Calculations on Mg2Zn3O5 in Imm2 (-1.5% biaxial strain in the (010) plane) with r²SCAN yield a longest center-to-vertex distance in the Mg coordination polyhedron of 1.963 Å and a perpendicular strain ε_⊥ along the (010) normal of 1.438 %.